crystal	case	theory	remark	segregation energy from a substitutional site in bulk TiSi2 (negative if bound) (most stable site) [eV]
Ag-for-Ti substitution at the (113) twin interface in TiSi₂ with the C54 structure	one impurity atom per 0.72 nm², a being the shortest cell edge and c the longest	r²SCAN	not checked against measurements	-1.60